ordered Hg₀.₅Zn₀.₅S [I4̄2d, no. 122] by GGA-PBEsol (remark: doubtful) -> mean clamped-ion dielectric constant 8.655, isotropically averaged refractive index n(λ → ∞) 2.942
CuK₂Rb₃AsP [R3m, no. 160] by GGA-PBEsol (remark: doubtful) -> mean clamped-ion dielectric constant 6.348, isotropically averaged refractive index n(λ → ∞) 2.519
Co₂NbScSb₂ [Pmn2₁, no. 31] by SOGGA (remark: doubtful) -> mean clamped-ion dielectric constant 19.15, isotropically averaged refractive index n(λ → ∞) 4.376
NbRb₃S₂Te₂ [Fmm2, no. 42] by GGA-PBEsol -> mean clamped-ion dielectric constant 4.470, isotropically averaged refractive index n(λ → ∞) 2.114
Ag₃PS₃ [R3c, no. 161] by GGA-PBEsol -> mean clamped-ion dielectric constant 8.956, isotropically averaged refractive index n(λ → ∞) 2.993
vacancy-ordered double perovskite SnRb₂Br₆ by GGA-PBEsol (remark: doubtful) -> mean clamped-ion dielectric constant 3.646, isotropically averaged refractive index n(λ → ∞) 1.909
Mg₃Sr₂BaO₆ [C2, no. 5] by GGA-PBEsol -> mean clamped-ion dielectric constant 3.519, isotropically averaged refractive index n(λ → ∞) 1.876
CuAg₂PS₄ [I4̄, no. 82] by GGA-PBEsol (remark: doubtful) -> mean clamped-ion dielectric constant 8.917, isotropically averaged refractive index n(λ → ∞) 2.986
ordered Mg₀.₄Cd₀.₂Zn₀.₄S [I4̄m2, no. 119] by N12 -> mean clamped-ion dielectric constant 4.797, isotropically averaged refractive index n(λ → ∞) 2.190, extraordinary minus ordinary refractive index -0.018
AlNaPo₂ [I4/mcm, no. 140] by GGA-PBEsol (remark: doubtful) -> mean clamped-ion dielectric constant 10.88, isotropically averaged refractive index n(λ → ∞) 3.299
ZnLiRbO₂ [C2/m, no. 12] by GGA-PBEsol -> mean clamped-ion dielectric constant 3.638, isotropically averaged refractive index n(λ → ∞) 1.907
ordered Sc₀.₅In₀.₅N [P3m1, no. 156] by GGA-PBEsol -> mean clamped-ion dielectric constant 6.949, isotropically averaged refractive index n(λ → ∞) 2.636
InRbCsBr₅ [Pmmm, no. 47] by GGA-PBEsol -> mean clamped-ion dielectric constant 3.151, isotropically averaged refractive index n(λ → ∞) 1.775
Fr₂Se [Fm3̄m, no. 225] by GAM (remark: doubtful) -> mean clamped-ion dielectric constant 4.024, isotropically averaged refractive index n(λ → ∞) 2.006
ordered AlAs₀.₆P₀.₂Sb₀.₂ [Cm, no. 8] by GGA-PBEsol (remark: doubtful) -> mean clamped-ion dielectric constant 9.950, isotropically averaged refractive index n(λ → ∞) 3.154
Sr₂SiO₄ [Fddd, no. 70] by GGA-PBEsol -> mean clamped-ion dielectric constant 3.129, isotropically averaged refractive index n(λ → ∞) 1.769 [lab value: Sr2SiO4 (phase not stated): refractive index 1.756 (at 589 nm, greatest principal value)]
Ti2Pt2GeSi [R3m] by GGA-PBEsol (remark: doubtful) -> mean clamped-ion dielectric constant 18.55, isotropically averaged refractive index n(λ → ∞) 4.307
PdLiRbF₆ [P312, no. 149] by LDA -> mean clamped-ion dielectric constant 2.276, isotropically averaged refractive index n(λ → ∞) 1.509, extraordinary minus ordinary refractive index -0.056
BaHfV2O8 [P-3m1] by GGA-PBEsol -> mean clamped-ion dielectric constant 3.933, isotropically averaged refractive index n(λ → ∞) 1.983
ordered AlSb₀.₂₅P₀.₇₅ [P4̄3m, no. 215] by r2SCAN+D4 (remark: doubtful) -> mean clamped-ion dielectric constant 8.128, isotropically averaged refractive index n(λ → ∞) 2.851
ordered Na₀.₅Li₀.₅B₆C [Pm, no. 6] by GGA-PBEsol -> mean clamped-ion dielectric constant 7.280, isotropically averaged refractive index n(λ → ∞) 2.698
NaZn2InS4 [Cm] by GGA-PBEsol (remark: doubtful) -> mean clamped-ion dielectric constant 5.695, isotropically averaged refractive index n(λ → ∞) 2.386
Cu3AlIn2Se6 [C2] by r2SCAN+D3(BJ) (remark: doubtful) -> mean clamped-ion dielectric constant 7.414, isotropically averaged refractive index n(λ → ∞) 2.723
InAlY₃N₅ [Imm2, no. 44] by GGA-PBEsol (remark: doubtful) -> mean clamped-ion dielectric constant 9.642, isotropically averaged refractive index n(λ → ∞) 3.105
InCsBr₃ [R3̄, no. 148] by GAM (remark: doubtful) -> mean clamped-ion dielectric constant 5.707, isotropically averaged refractive index n(λ → ∞) 2.389
Zn₆Sb₃AsO₁₂ [Pc, no. 7] by GGA-PBEsol -> mean clamped-ion dielectric constant 3.946, isotropically averaged refractive index n(λ → ∞) 1.986
ordered InGa₀.₅Al₀.₅Se₃ [C2/c, no. 15] by HLE16 (remark: doubtful) -> mean clamped-ion dielectric constant 5.984, isotropically averaged refractive index n(λ → ∞) 2.446
ZnCd3Se8 [R-3] by GGA-PBEsol (remark: doubtful) -> mean clamped-ion dielectric constant 12.92, isotropically averaged refractive index n(λ → ∞) 3.595
TaAu₃Se₂S₂ [Cmm2, no. 35] by EV93 -> mean clamped-ion dielectric constant 6.750, isotropically averaged refractive index n(λ → ∞) 2.598
PbZrSr₂O₆ [R3, no. 146] by r²SCAN (remark: doubtful) -> mean clamped-ion dielectric constant 4.528, isotropically averaged refractive index n(λ → ∞) 2.128, extraordinary minus ordinary refractive index -0.035
LiNaTe [P6̄2m, no. 189] by AK13 -> mean clamped-ion dielectric constant 4.075, isotropically averaged refractive index n(λ → ∞) 2.019
Mg3Zn3SeO5 [R32] by GGA-PBEsol (remark: doubtful) -> mean clamped-ion dielectric constant 4.987, isotropically averaged refractive index n(λ → ∞) 2.233